Calculated properties

crystal & space group & functional & remark & result & observed \\
\hline
RhAgO$_{3}$ & Pmma & r2SCAN & - & 44 component of the elastic stiffness tensor in Voigt notation 21.7 GPa; 55 component of the elastic stiffness tensor in Voigt notation 26.8 GPa; 66 component of the elastic stiffness tensor in Voigt notation 52.2 GPa & - \\
CsAsIF3 & C2/m & r2SCAN & - & calculated smallest direct gap including spin–orbit coupling (SOC) 3.48 eV & - \\
AlSCl & C2/m & r2SCAN+rVV10 & - & V/N 23.7 Å3/atom & - \\
RuYLa$_{2}$Ba & P4/mmm & r2SCAN & - & CIE 1976 lightness 78; CIE 1976 a* coordinate -1; colour coordinate b* -2; chroma (C*$_{ab}$) 3 & - \\
Al$_{6}$PtSr & P4/mmm & r2SCAN & metallic, and in good metals electrons carry most of the heat & bulk modulus divided by modulus of rigidity 1.72; longitudinal wave velocity 5.65 km s⁻¹; shear wave velocity 3.24 km s⁻¹; average speed of sound 3.59 km s⁻¹; Θ$_{D}$ 394 K; minimum lattice thermal conductivity 0.92 W/m-K & - \\
Ba$_{2}$GeSi$_{2}$ & C2/m & r2SCAN & - & Ba 5p electron count per atom (filled states) 6.0; mean energy of the filled barium 5p states measured from the Fermi level -13.83 eV; Ge 4s electron count per atom (filled states) 1.5; mean energy of the filled germanium 4s states measured from the Fermi level -8.56 eV; Ge 4p electron count per atom (filled states) 3.3; mean energy of the filled germanium 4p states measured from the Fermi level -2.83 eV & - \\
In$_{2}$Pd$_{2}$Ti$_{3}$ & R-3m & r2SCAN & - & Re(ε) at 633 nm 2.4; dielectric loss factor ε″ at 633 nm wavelength 21 & - \\
Ba2Mo2F11 & P32 & r2SCAN+U shifted to the HSE06 gap & - & index of refraction at 589 nm for light polarized perpendicular to the c-axis 1.61; refractive index for 589 nm light polarised parallel to the c-axis 1.60 & - \\
Pd$_{6}$Mg$_{2}$B & P4/mmm & r2SCAN & - & CIE 1976 lightness 83; CIE 1976 a* coordinate 0.00; colour coordinate b* 4; chroma (C*$_{ab}$) 4 & - \\
Ru$_{4}$NdB$_{4}$ & I4$_{1}$/acd & r2SCAN & - & Im ε$_{inter}$ at ħω = 0.5 eV 39; Im ε$_{inter}$ at ħω = 0.75 eV 24; Im ε$_{inter}$ at ħω = 1 eV 28; Im ε$_{inter}$ at ħω = 1.25 eV 35; Im ε$_{inter}$ at ħω = 1.5 eV 33; Im ε$_{inter}$ at ħω = 2 eV 28 & - \\
PdAgCaF$_{6}$ & C2/c & r2SCAN & - & electron band mass 6.40 m_0 & - \\
UTl$_{4}$Te$_{5}$ & I4/m & r2SCAN+rVV10 & - & ρλ product along the least favorable axis 363 ×10⁻¹⁶ Ω m²; degree of spin polarization of the current -5 % & - \\
Co$_{2}$Fe$_{3}$WP$_{6}$O$_{24}$ & R3 & r2SCAN+U & - & magnetic moment per atom 0.11 Bohr magnetons per atom & - \\
ZrCr$_{2}$Na$_{3}$Te$_{6}$ & C2/m & r2SCAN+rVV10 & - & absolute value of the spin moment μ$_{S}$ at the Cr site (SOC included) 3.50 μB; absolute value of the spin moment μ$_{S}$ at the Zr site (SOC included) 0.16 μB; net spin magnetisation including spin-orbit coupling 7.02 μB per formula unit & - \\
C$_{15}$H$_{22}$AlNO & P-1 & r2SCAN+rVV10 & - & hole effective mass m$_{h}$* at 2° from [100] 3.3 m_0; hole effective mass m$_{h}$* normal to the (001) plane 37 m_0 & - \\
MgMn$_{5}$TiP$_{6}$O$_{24}$ & P1 & r2SCAN+U & - & electron band mass 13.00 m_0 & - \\
Ru$_{4}$NiV$_{3}$ & I4/mmm & r2SCAN & - & reflectance (λ = 450 nm) 65 %; reflectance (λ = 550 nm) 65 %; reflectance (λ = 633 nm) 67 %; reflectance (λ = 650 nm) 67 % & - \\
In$_{6}$Ir$_{4}$Sr & I-42m & r2SCAN & - & ρλ product along the least favorable axis 28.9 ×10⁻¹⁶ Ω m² & - \\
FeMn$_{4}$V$_{5}$ & P4/mmm & r2SCAN & - & mean V Bader volume 11.5 Å3; mean Mn Bader volume 14.9 Å3; mean Fe Bader volume 15.2 Å3 & - \\
CaZnOS & Pca21 & HSE06 & - & calculated E$_{gap}$ 3.69 eV & CaZnOS (hexagonal, P63mc): band gap = 3.7 eV \\
Sr3ZrV2O9 & C2 & r2SCAN+U shifted to the HSE06 gap & - & refractive index at 589 nm for light polarized at 22° to a 2.29; RI at 589 nm (along b) 2.36; principal refractive index at 589 nm (axis inclined 23° to c) 2.39 & - \\
Al$_{4}$Ba & I4/mmm & r2SCAN & - & unscreened plasma energy of the conduction electrons 3.94 eV; lowest bare plasma energy over all polarisations 2.26 eV; position of the lowest plasmon resonance 11.87 eV; solar absorptance at zero transmittance 40 %; T$_{vis}$ of a 10 nm film 13 %; width of the energy range where the principal components of Re ε differ in sign 0.12 eV & - \\
Ga$_{2}$PdHf & Pnma & r2SCAN & - & mean imaginary part of the interband dielectric function from 800 to 2500 nm 33 & - \\
ErNaO$_{2}$ & R-3m & r2SCAN & - & ab-plane hole mass 2.3 m_0; m$_{h}$* along c 4.3 m_0 & - \\